DFT results

compound; symmetry; case; theory; remark; result
4H-SiC; -; Ni_Si defect, most favourable atomic arrangement for each defect charge; HSE06; not checked against measurements; "hydrostatic strain-induced shift in formation energy for charge state q = -1 at ΔV/V = -1.5%, with EF at the valence band maximum 67 meV; hydrostatic strain-induced shift in formation energy for charge state q = -1 at ΔV/V = +1.5%, with EF at the valence band maximum -67 meV; E_form(ε_biax = -2%) − E_form(ε_biax = 0), (001) plane, q = -1, EF = EV 58 meV; E_form(ε_biax = +2%) − E_form(ε_biax = 0), (001) plane, q = -1, EF = EV -260 meV; ΔE_form (-1% strain, uniaxial stress ∥ [100], q = -1, EF at VBM, most stable orientation) -40 meV; ΔE_form (+1% strain, uniaxial stress ∥ [100], q = -1, EF at VBM, most stable orientation) -70 meV"
monoclinic HfO₂; #14; Al_Hf-V_O associate, most favourable atomic arrangement for each defect charge; HSE06; not checked against measurements; "hydrostatic strain-induced shift in formation energy for charge state q = -1 at ΔV/V = -1.5%, with EF at the valence band maximum -92 meV; hydrostatic strain-induced shift in formation energy for charge state q = -1 at ΔV/V = +1.5%, with EF at the valence band maximum 100 meV; E_form(ε_biax = -2%) − E_form(ε_biax = 0), (001) plane, q = -1, EF = EV -298 meV; E_form(ε_biax = +2%) − E_form(ε_biax = 0), (001) plane, q = -1, EF = EV 184 meV; strain-induced shift in formation energy for charge state q = -1 with EF at the valence band maximum, uniaxial stress along [100], ε = -1% 12 meV; strain-induced shift in formation energy for charge state q = -1 with EF at the valence band maximum, uniaxial stress along [100], ε = +1% -11 meV"
diamond (C); -; Ag_C defect, most favourable atomic arrangement for each defect charge; HSE06; the spin is unsure; "hydrostatic strain-induced shift in formation energy for charge state q = +1 at ΔV/V = -1.5%, with EF at the valence band maximum 589 meV; hydrostatic strain-induced shift in formation energy for charge state q = +1 at ΔV/V = +1.5%, with EF at the valence band maximum -574 meV; E_f(ε) − E_f(0) for charge state q = +1 with EF at the VBM, biaxial strain ε = -2% in the (001) plane, most favorable orientation 1457 meV; E_f(ε) − E_f(0) for charge state q = +1 with EF at the VBM, biaxial strain ε = +2% in the (001) plane, most favorable orientation -1178 meV; ΔE_form (-1% strain, uniaxial stress ∥ [110], q = +1, EF at VBM, most stable orientation) 326 meV; ΔE_form (+1% strain, uniaxial stress ∥ [110], q = +1, EF at VBM, most stable orientation) -324 meV"
2H-AlN; -; O_N-Si_Al associate, most favourable atomic arrangement for each defect charge; HSE06; "the pair may not be bound; not checked against measurements"; "hydrostatic strain-induced shift in formation energy for charge state q = +2 at ΔV/V = -1.5%, with EF at the valence band maximum -57 meV; hydrostatic strain-induced shift in formation energy for charge state q = +2 at ΔV/V = +1.5%, with EF at the valence band maximum 54 meV; E_form(ε_biax = -2%) − E_form(ε_biax = 0), (001) plane, q = +2, EF = EV -470 meV; E_form(ε_biax = +2%) − E_form(ε_biax = 0), (001) plane, q = +2, EF = EV 458 meV; ΔE_form (-1% strain, uniaxial stress ∥ [100], q = +2, EF at VBM, most stable orientation) -92 meV; ΔE_form (+1% strain, uniaxial stress ∥ [100], q = +2, EF at VBM, most stable orientation) 87 meV"